DFT results

three-step thermal ALD of ruthenium on the Ru(0001) surface with a Ru(C6H6)(1,3-CHD)–O2–H2 pulse sequence, doses: 10 Pa for 2 s then 100 Pa for 10 s then 100 Pa for 10 s, with 5 s purges, chd: 1,3-cyclohexadiene by a mean-field microkinetic model on RPBE//rev-vdW-DF2 (worse than guessing on published processes) (remark: this model missed its lab check; depends on steps whose barriers are unknown; the model has no sink for the precursor's carbon, so any that stays limits growth; no growth of Ru; that may be false, as this functional puts deposition too far uphill) → net GPC (Ru, 200 °C) 0.00 atoms/nm², net GPC (Ru, 300 °C) 0.00 atoms/nm²